Simulation summary

In the lab, EuSe (Fm-3m) shows a formation enthalpy of -392.5 kJ/mol, or -2.034 eV/atom. r2SCAN+rVV10 gives rock-salt europium(II) selenide a formation energy of -2.4 eV per atom. DFT-r2SCAN gives La9Ni2Sb3As6 [R-3m] (no spin) a formation energy of -1.5 eV per atom. DFT-r2SCAN predicts that V3GaN [No. 63] (spin polarisation off) has a formation energy of -0.8 eV per atom. DFT-r2SCAN predicts that CaAl2O(BO3)2 [No. 174] has a formation energy of -3.1 eV per atom. DFT-PBE predicts that WBe2 [P6/mmm] has a formation energy of -0.1 eV per atom. DFT-PBE predicts that KCr3Se3 [No. 176] has a formation energy of -0.7 eV per atom. DFT-r2SCAN gives K2Pd3Te4 [Fmmm] a formation energy of -0.7 eV per atom. r2SCAN+rVV10 gives Pb2Cu(OH)4Cl2 [No. 99] a formation energy of -1.2 eV per atom.